First-principles data

compound, symmetry, system, functional, remark, result
Ga4V2O9, C2/m, -, r2SCAN+U, -, shear modulus 58 GPa; Young's modulus 156 GPa
Cd2MnTe3, P3m1, start: HSE06, DFT (HSE06), -, band gap of the HSE06 run from which G0W0 starts 1.97 eV
CaInBr3, Cmcm, -, hybrid DFT (HSE06), -, calculated least direct gap 4.12 eV
LaIr2Ge2, P4/nmm, -, DFT (r2SCAN), -, density 11.87 g/cm³; energy above competing phases -62 meV/atom; cohesive energy 6.06 eV/atom; states at Fermi level 0.52 per eV per atom
K2CrO3, C2/c, -, r2SCAN+U, the magnetic order is undecided, largest atomic moment 1.57 μB; magnetisation 0.25 T; lead of parallel spins over the best other order 0.0 meV per magnetic atom
Na2CdSiO4, I-42m, -, DFT (r2SCAN), -, static permittivity 5.7
LaCdSbO, P4/nmm, -, hybrid DFT (HSE06), -, volume 23.1 Å³ per atom
TiNbC2, R-3m, -, DFT (r2SCAN), -, root-mean-square Fermi velocity 6.84 10⁵ m/s; plasma frequency along a 5.80 eV; plasma frequency along b 5.80 eV; plasma frequency along c 6.03 eV
Mg2In2S5, P-3m1, -, r2SCAN+rVV10, -, lattice thermal conductivity in its best direction at 300 K by the Boltzmann equation in r2SCAN 7.90 W/(m K)
ZnInAsSe, R3m, -, DFT (r2SCAN), -, electronic permittivity by r2SCAN 9.11
BaCa2Sb2, P-3m1, (10-11) slab, r2SCAN+rVV10, -, surface energy 0.51 J/m²
Li7Cu2N3, R-3m, -, r2SCAN+rVV10, -, density 2.84 g/cm³; energy above competing phases 12 meV/atom; cohesive energy 3.24 eV/atom
Rh2TiSn, I4/mmm, -, DFT (r2SCAN), -, volume 15.5 Å³ per atom
antipolar orthorhombic ZrO2, -, -, HSE06+D3, -, net moment 0.00 μB per atom
Tl3VSe4, I-43m, -, "AMSET without the carriers' screening of phonons (r2SCAN's bands fitted to HSE06's, with spin-orbit coupling)", -, share of polar phonons in the pure crystal's scattering of electrons at 600 K 92 %; ratio of the best axis's peak power factor with electrons at 600 K by AMSET to the worst axis's at that doping 1.0; peak power factor with electrons at 600 K by AMSET along the best axis 7.0 μW/(cm K²); conductivity with 10¹⁹ electrons per cm³ at 600 K by AMSET 2 S/cm; mobility with 10¹⁹ electrons per cm³ at 600 K by AMSET 1 cm²/(V s)
InCr(BO3)2, R-3, -, "HSE06 with independent particles, at long wavelengths", -, long-wave birefringence by independent particles on HSE06's bands 0.084; long-wave refractive index by independent particles on HSE06's bands 1.85